Task: estimate the r2SCAN+rVV10 result for the etch step (*O)Si(CH3)3 + HF(g) + NH3(g) → *OH + NH3(g) + SiF(CH3)3(g) (HF breaking the last Si-O back bond, with NH3 as the proton's relay) on α-cristobalite SiO2(101) with 4.9 single silanols per nm² (1.63 nm² cell) (remark: other bonds change too; the saddle covers only a later part of the step).
Answer: Si-F distance at the transition state (a bond that the reaction forms) 1.74 Å, N-H distance at the transition state (a bond that the reaction forms) 1.02 Å, O-H distance at the transition state (a bond that the reaction forms) 1.54 Å, fluorine–hydrogen separation in the transition state for the bond that breaks 2.69 angstrom, nitrogen–hydrogen separation in the transition state for the bond that breaks 1.08 angstrom and silicon–oxygen separation in the transition state for the bond that breaks 1.95 angstrom

Task: estimate the r2SCAN+rVV10 result for the etch step (*Si)3SiH + HF(g) + H2O(g) → (*Si)2SiHF + *SiH + H2O(g) (HF breaking the Si-Si back bond, with H2O as the proton's relay) on Si(111) capped by a monolayer of H, one on each topmost Si (1.15 nm² surface cell).
Answer: silicon-fluorine distance in the transition-state geometry, for the bond that forms 1.78 angstrom, oxygen-hydrogen distance in the transition-state geometry, for the bond that forms 0.99 angstrom, silicon-hydrogen distance in the transition-state geometry, for the bond that forms 1.84 angstrom, fluorine-hydrogen distance in the transition-state geometry, for the bond that breaks 1.66 angstrom, oxygen-hydrogen distance in the transition-state geometry, for the bond that breaks 1.35 angstrom and Si···Si separation in the transition state, a bond that is broken 2.58 angstrom